DFT results

Task: estimate the transition-state theory on optB88-vdW//r2SCAN+rVV10 (no better than guessing on published processes) result for the initial uptake of tricarbonyl(trimethylenemethane)ruthenium with no inhibitor on uncovered Ru(0001) versus amorphous HfO₂ with a surface density of 6.7 F per nm² (partial pressure of the precursor: 10 Pa) (remark: r2SCAN+rVV10 missed its lab check on sticking probabilities; first steps on ideal surfaces, not a film's selectivity; one patch of a glass that a learned potential made; the slab has a lower form; this approach missed its lab check on selectivity; uptake on Ru(0001) may be too high).
Answer: log10 of the adsorption rate ratio Ru(0001)/fluorinated HfO₂ at 150 °C 12.9, log10 of the adsorption rate ratio Ru(0001)/fluorinated HfO₂ at 250 °C 11.3 and log10 of the adsorption rate ratio Ru(0001)/fluorinated HfO₂ at 350 °C 10.3